Simulation summary

monoclinic Al$_{4}$Te$_{5}$S (Cm) by OFR2 (remark: doubtful: it includes the strain energy of another functional's geometry) -> mixing energy relative to Al$_{2}$S$_{3}$ and Al$_{2}$Te$_{3}$ in the I41md structure -3.682 meV atom⁻¹
orthorhombic Ag$_{3}$PSe$_{4}$ (Pmn2$_{1}$) by RS-DDH -> calculated largest gap near E$_{F}$ 1.286 eV, calculated ε(lowest unoccupied) − ε(highest occupied) 1.286 eV
cubic HfTiF$_{6}$ (Fm$\bar{3}$m) by r²SCAN -> length of lattice vector a 8.181 Å
cubic YGaF$_{6}$ (Fm$\bar{3}$m), hafnium dopant on an yttrium site, 1 out of 8 by r²SCAN (remark: doubtful: the cells may be in different spin or electronic states, so their differences needn't come from the stated change) -> average bond length at the dopant site (6 nearest neighbors) 2.045 Å